formula	symmetry	case	functional	remark	result
indium antimonide (InSb)	#216	APB on (110), after sliding sideways from the ideal structure, repeated every 30 Å	HSE06 on r²SCAN geometries	not checked against measurements; the cell has little or no gap	calculated bandgap narrowing 0.234 eV; valence-band offset relative to the perfect crystal (positive when the edge is higher) 0.226 eV; CBM shift relative to the perfect crystal -0.008 eV; calculated reference band gap, defect-free bulk 0.250 eV
aluminum arsenide (AlAs)	#216	(111) CTB, a rotation twin, under 2% tensile biaxial strain in the plane, repeated every 36 Å	HSE06 on r²SCAN geometries	not checked against measurements; a shift away from the gap comes only from the repetition	calculated bandgap narrowing -0.044 eV; valence-band offset relative to the perfect crystal (positive when the edge is higher) -0.001 eV; CBM shift relative to the perfect crystal 0.043 eV
carbon (C)	#227	ISF lying in the (111) plane, under 3% compressive strain along the plane's normal, counting the work against that constant stress, repeated every 46 Å	DFT-r2SCAN	not checked against measurements; a shift away from the gap comes only from the repetition	calculated bandgap narrowing -0.048 eV; valence-band offset relative to the perfect crystal (positive when the edge is higher) -0.023 eV; CBM shift relative to the perfect crystal 0.026 eV
zinc selenide (ZnSe)	#216	APB on (110), after sliding sideways from the ideal structure, repeated every 30 Å	DFT-r2SCAN	not checked against measurements	calculated bandgap narrowing 1.064 eV; valence-band offset relative to the perfect crystal (positive when the edge is higher) 0.677 eV; CBM shift relative to the perfect crystal -0.388 eV